First-principles data

| Formula | Space group | Case | Functional | Remark | Result |
|---|---|---|---|---|---|
| Nb$_3$Ta$_2$W$_3$ | Immm | - | r²SCAN | - | Debye temperature Θ$_D$ from the average sound velocity 277.9 K |
| YSc$_2$As$_3$ | I4/mmm | - | WC | doubtful: it includes the strain energy of another functional's geometry | E$_{form}$ -1.45 eV per atom |
| MgZr$_3$C$_2$ | P6$_3$/mmc | - | HSE06 | - | calculated band-gap energy 0.00 eV |
| Cu$_2$AuGaSe$_4$ | I-42m | (100)-plane biaxial strain: +2%, cell clamped out of plane | r²SCAN | doubtful | strain energy per atom 7.562 meV per atom |
| CoVO$_4$ | Cmmm | ε$_{biax}$ = -1% in the (100) plane | PET-MAD-S 1.6 (machine-learned potential) | - | volume 8.9 Å3/atom |
| Al$_3$Ga$_4$P$_6$As | R3m | - | r²SCAN | - | E$_{form}$ -0.60 eV per atom |
| Rh$_5$Co | P-3m1 | - | PBEsol | - | total magnetic moment per atom 0.31 μB per atom |
| PbGe$_3$ | I-42d | - | TM | doubtful: it includes the strain energy of another functional's geometry | E$_{form}$ 0.21 eV per atom |
| BaAgAlH$_6$ | F-43m | - | PET-MAD-S 1.6 (machine-learned potential) | - | lowest zone-center optical phonon frequency (negative if imaginary) 82.78 cm-1 |
| Ga3AlPAs3 | P3m1 | - | r²SCAN | - | Debye temperature Θ$_D$ from the average sound velocity 379.1 K |
| Rb2TlCl5 | I4mm | - | r²SCAN | - | electron band mass 0.63 m₀ |
| AuHg$_2$GaSe$_3$S | Cm | - | r²SCAN | - | ρ 7.472 g cm⁻³; average nearest-neighbour interatomic distance 2.443 Å; a 8.664 Å; b-axis length 8.293 Å; lattice constant c 7.201 Å; angle between the a and c axes of the conventional cell 126.4 degrees |
| Sr$_2$HfTiO$_6$ | P4/mmm | pressurized to 10 GPa | r²SCAN | - | median energy of optical transitions 8.243 eV |
| Y$_2$ScZn$_6$Al$_6$ | Fmmm | - | r²SCAN | - | maximum first-shell bond length around yttrium 3.413 Å |
| Hf$_8$Pd$_4$As$_3$P | Cm | - | PBEsol | - | volume 18.0 Å3/atom |
| ordered Hf$_{0.25}$Zr$_{0.75}$O$_2$ | P1 | - | MACE-MPA-0 (machine-learned potential) | - | E$_{form}$ -3.56 eV per atom |